DFT results

Crystal & Case & Functional & Remark & Reaction energy for dissociation at 0 K [eV] \\
\hline
the gas-phase dissociation Cu(nacnac)(CNMe)⁺ → Cu(nacnac)⁺ + CNMe & CNMe: methyl isocyanide, nacnac: N,N'-dimethyl-2,4-pentanediiminato & ωB97M-V//ωB97X-D3(BJ) & not checked against measurements & 1.99 \\
gas-phase dissociation Se(NH2)(NHtBu)⁻ → Se(NHtBu)⁻ + NH2 & - & ωB97M-V//ωB97X-D3(BJ) & not checked against measurements; the ion is at best metastable & 0.65 \\
gas-phase fragmentation of precursor ion [SnH2(CO)]⁻ (a loose complex) to product ion [SnH(CO)]⁻ by neutral loss of H & - & ωB97M-V//ωB97X-D3(BJ) & not checked against measurements & 2.28 \\
gas-phase dissociation TeMe(OSiMe3)⁻ → Te(OSiMe3)⁻ + CH3 & - & ωB97M-V//ωB97X-D3(BJ) & not checked against measurements & 1.08 \\